Al6P3AsSb2 (P3m1) by DFT (PBEsol) → heat of formation -0.32 eV per atom
trigonal In2Ga2As3Sb (P3m1) by SG4 → mean atomic volume 26.8 Å³ per atom
rhombohedral Ba2Ir2Zn (R-3m) by DFT (PBEsol) → heat of formation -0.18 eV per atom
cubic LuNi4Au (F-43m) by r2SCAN meta-GGA → wavenumber of the lowest-lying optical phonon at the Brillouin zone centre (negative if imaginary) 109.5 cm⁻¹
orthorhombic GaB2As3 (Imm2) by HSE06 hybrid DFT → calculated minimum direct energy gap 1.506 eV
tetragonal Sr2ZnAl7 (P-4m2) by SevenNet-0 (machine-learned potential) → heat of formation -0.24 eV per atom
hexagonal V4AuSnC2 (P-6m2) by DFT (PBEsol) → mean atomic volume 12.6 Å³ per atom
BaSnN (P42/mmc) by r2SCAN meta-GGA → density of states within about 0.2 eV of the Fermi energy 0.509 states/eV per atom